First-principles data

According to DFT (r2SCAN), HfTa₂W₈ (No. 12) (under uniaxial strain of +0.75% in the [001] direction) has a density of states within about 0.4 eV of the Fermi level of 0.500 states/eV per atom, an energy relative to the unstrained cell of 0.820 meV/atom and a uniaxial stress, positive in tension of 2.160 GPa.

At the mBEEF level, Co2PtNi2Al5 (P4/mmm) shows a density of states within about 0.4 eV of the Fermi level of 0.422 states/eV per atom.